[r2SCAN+rVV10] KHgSnBr₅ [#15]: K 3p electron count per atom (filled states) = 6.0, mean energy of the filled potassium 3p states measured from the valence band edge = -13.27 eV, Hg 5d electron count per atom (filled states) = 10, mean energy of the filled mercury 5d states measured from the valence band edge = -6.66 eV, Sn 5s electron count per atom (filled states) = 2.0, mean energy of the filled tin 5s states measured from the valence band edge = -5.07 eV
[r2SCAN meta-GGA] Hf₄FeP [#124]: elastic stiffness C11 = 218 GPa, elastic stiffness C12 = 115 GPa, elastic stiffness C13 = 95.8 GPa, elastic stiffness C33 = 194 GPa, elastic stiffness C44 = 65.3 GPa, elastic stiffness C66 = 48.2 GPa
[r2SCAN meta-GGA] Na₅CuO₂Se [#123]: energy above hull (E_hull) = 0.0 meV atom⁻¹, cohesive energy per atom = 3.22 eV/atom, theoretical density = 2.80 g/cm³
[r2SCAN meta-GGA] LaTiO₂N [#74]: average atomic basin volume of lanthanum from Bader analysis = 17.7 Å^3, average atomic basin volume of titanium from Bader analysis = 6.9 Å^3, average atomic basin volume of oxygen from Bader analysis = 11.7 Å^3, average atomic basin volume of nitrogen from Bader analysis = 13.2 Å^3
[r2SCAN meta-GGA] V₂Rh₃In [#123]: plasma frequency = 3.84 eV, root-mean-square Fermi velocity = 3.74 ×10⁵ m/s, product of electrical resistivity ρ and carrier mean free path λ = 13.3 ×10⁻¹⁶ Ω m², lowest plasma frequency ω_p = 2.98 eV, maximum plasma energy ħω_p = 4.20 eV, ρλ along the most favorable axis = 11.5 ×10⁻¹⁶ Ω m²
[r2SCAN+rVV10 shifted to the HSE06 gap] Na₂LiCaCl₅ [#36]: refractive index at 589 nm for light polarized along a = 1.66, refractive index for 589 nm light polarised parallel to the b-axis = 1.66, real part of the refractive index for E ∥ c at 589 nm = 1.65
[r2SCAN+rVV10] HgUI₆ [#2]: effective hole mass for density of states calculations = 5.5 m0, VB effective density of states at 300 K = 3.2e+20 per cm³, spacing between the uppermost valence band and the next one of like spin = 0.00 eV, absolute energy difference between the majority- and minority-spin VBMs = 0.42 eV
[r2SCAN meta-GGA] MgRhIrSi [F-43m]: Rh 4d electron count per atom (filled states) = 8.6, occupied Rh 4d band center relative to the Fermi level = -3.66 eV, Ir 5d electron count per atom (filled states) = 8.4, occupied Ir 5d band center relative to the Fermi level = -3.86 eV, Si 3p electron count per atom (filled states) = 3.0, occupied Si 3p band center relative to the Fermi level = -5.58 eV
[r2SCAN meta-GGA] Zr₃PS₃ [#214]: K_0 = 86 GPa
[r2SCAN meta-GGA] Y6Pt13Al4 [Im-3m]: small-sphere absorption in water over the 400–700 nm range = 16 μm²/μm³, small-sphere absorption in water over the 700–1350 nm range = 4.5 μm²/μm³
[r2SCAN meta-GGA] CaSc₅Pd₆ [#65]: average atomic basin volume of calcium from Bader analysis = 12.6 Å^3, average atomic basin volume of scandium from Bader analysis = 11.1 Å^3, average atomic basin volume of palladium from Bader analysis = 25.4 Å^3
[r2SCAN meta-GGA] Ni₄CuZn₅ [#123]: elastic stiffness C11 = 235 GPa, elastic stiffness C12 = 99.0 GPa, elastic stiffness C13 = 152 GPa, elastic stiffness C33 = 175 GPa, elastic stiffness C44 = 114 GPa, elastic stiffness C66 = 71.0 GPa
[r2SCAN+rVV10] NaMnPaSe₄ [#74]: net magnetic moment μ = 0.00 Bohr magnetons per atom
[r2SCAN+rVV10] Rb₂Ag₂PuTe₄ [#12]: energy above hull (E_hull) = 0.0 meV atom⁻¹, cohesive energy per atom = 3.36 eV/atom, theoretical density = 6.38 g/cm³, SOC-corrected formation energy = -0.944 eV/atom
[r2SCAN meta-GGA] Sc₆Ga₅Al [#71]: spectral width of the hyperbolic regime = 0.00 eV, mean imaginary dielectric constant ε₂ due to interband transitions at wavelengths of 800 to 2500 nm = 27
[r2SCAN meta-GGA] HfVFe [#74]: shear modulus of elasticity = 77.4 GPa, Young's modulus of elasticity = 195 GPa, Poisson coefficient = 0.26, theoretical density = 10.3 g/cm³, inverse volume compressibility = 133 GPa, A^U = 0.24
[r2SCAN+SOC] Mn₂NiSb₆ [#162]: magnetocrystalline anisotropy energy per unit volume = -0.40 MJ/m³, E_MAE = -0.26 meV per magnetic atom
[r2SCAN meta-GGA] CoCu [#166]: mean atomic volume = 11.1 A^3/atom
[r2SCAN+rVV10] Cu2MnSnTe2Se2 [C2]: mean energy of the filled selenium 4p states measured from the valence band edge = -3.79 eV
[r2SCAN meta-GGA] BaBiOsO₆ [#149]: mean atomic volume = 16.8 A^3/atom
[r2SCAN+SOC] CeAgNSe [#129]: valence-band spin splitting Δ_v = 0.00 meV, spin-splitting coefficient α_VB = 0.00 eV Å, CB spin splitting = 0.00 meV, CB spin-splitting coefficient α = 0.00 eV Å
[r2SCAN+rVV10] C9H14CdN3NaO10 [P-1]: band-gap shift per unit pressure = -30.2 meV/GPa, calculated hydrostatic deformation potential of the gap (dE_g/dlnV) = 0.60 eV, calculated hydrostatic deformation potential of the lowest direct gap (dE/d ln V) = 0.08 eV, inverse volume compressibility = 19.9 GPa
[r2SCAN meta-GGA] EuBN₂ [#167]: worst-axis ρ_0λ = 178 ×10⁻¹⁶ Ω m², spin polarization of the current = 100 %
[r2SCAN meta-GGA] Ca₂BiIrO₆ [#14]: maximum local spin magnetic moment μ_spin within a sphere = 0.75 Bohr magnetons, average spin splitting within 1 eV below the valence band maximum = 0.060 eV, mean spin-splitting energy over the first 1 eV of the unoccupied bands = 0.059 eV, maximal spin polarization P of the charge current = 31 %, stabilization energy of the best altermagnetic state over the best competing magnetic state = 13 meV per magnetic atom
[r2SCAN+rVV10] Mo₂Te₃Se [#6]: average atomic basin volume of molybdenum from Bader analysis = 14.9 Å^3, average atomic basin volume of tellurium from Bader analysis = 31.7 Å^3, average atomic basin volume of selenium from Bader analysis = 26.1 Å^3
[r2SCAN meta-GGA] SrIrN [P42/mmc] (remark: metallic, and in good metals electrons carry most of the heat): Pugh ratio (K/G) = 2.08, longitudinal elastic wave velocity (v_l) = 4.74 km s⁻¹, shear sound velocity = 2.56 km s⁻¹, average acoustic velocity = 2.86 km s⁻¹, Θ_D = 322 K, amorphous limit of the lattice thermal conductivity = 0.78 W/m·K
[r2SCAN meta-GGA] AcRh3Sn2 [P6/mmm]: nearest-neighbour bond length d(Rh–Sn) = 2.65 Å, nearest-neighbour bond length d(Ac–Sn) = 3.43 Å
[r2SCAN+rVV10] Pb₂HfS₄ [#55]: electron effective mass along the c axis = 0.42 m0, effective mass of electrons along the crystallographic a axis = 1.3 m0, electron effective mass along b = 1.4 m0
[r2SCAN meta-GGA] Ca2Zn4InAl3 [P-4m2]: ε_2^inter(3 eV) = 21, ε_2^inter(5 eV) = 4.7
[r2SCAN meta-GGA] Ba₂Pd₄Sn₃Sb [#115]: Sn 5p electron count per atom (filled states) = 2.9, occupied Sn 5p band center relative to the Fermi level = -2.60 eV, Sb 5s electron count per atom (filled states) = 1.7, occupied Sb 5s band center relative to the Fermi level = -9.45 eV, Sb 5p electron count per atom (filled states) = 3.7, occupied Sb 5p band center relative to the Fermi level = -2.98 eV
[r2SCAN meta-GGA] SrGe₄O₉ [#150]: conduction-band density-of-states effective mass = 0.38 m0, N_C (300 K) = 6e+18 per cm³, energy separation to the next conduction band = 1.66 eV, hole effective mass = 7.1 m0, effective hole mass for density of states calculations = 21 m0, VB effective density of states at 300 K = 2.3e+21 per cm³
[r2SCAN meta-GGA] Ti₃CSbN [#164]: reflectance at 450 nm = 43 %, reflectance at 550 nm = 51 %, reflectance at 633 nm = 63 %, reflectance at 650 nm = 64 %